Simulation summary

Sc<sub>4</sub>BiTeSe<sub>2</sub> (I-4m2) by GGA-PBEsol => V/N 22.6 Å3/atom
Fr<sub>3</sub>CuAg<sub>2</sub>Sb<sub>2</sub> (C2/m) by GGA-PBEsol => V/N 36.2 Å3/atom
Be<sub>2</sub>Zn<sub>2</sub>Te<sub>3</sub>S (Cm) by PET-OMat-S (machine-learned potential) => V/N 23.8 Å3/atom
CdHg2STe2 (Imm2) by PET-OMat-S (machine-learned potential) => V/N 33.1 Å3/atom
SrPdSi<sub>2</sub>Ge (C2) by GGA-PBEsol => V/N 18.8 Å3/atom
V2SnPt2Se10 (Cm) by r²SCAN+D3(BJ) => V/N 21.9 Å3/atom
GdNi4Si (Cmmm) by GGA-PBEsol => V/N 13.2 Å3/atom
Rb<sub>2</sub>TeBrCl<sub>3</sub>I<sub>2</sub> (Cm) by GGA-PBEsol => V/N 35.2 Å3/atom
LaCdIn<sub>2</sub>Al<sub>4</sub> (P4/mmm) by r²SCAN => V/N 23.2 Å3/atom
Y<sub>3</sub>Rh<sub>2</sub>Sn (P4/mmm) by GGA-PBEsol => V/N 21.5 Å3/atom
Ga<sub>3</sub>PAs<sub>2</sub> (C2/m) by SevenNet-l3i5 (machine-learned potential) => V/N 18.6 Å3/atom
WGe<sub>2</sub> (tungsten digermanide) (P6<sub>2</sub>22) by MS0 => V/N 14.9 Å3/atom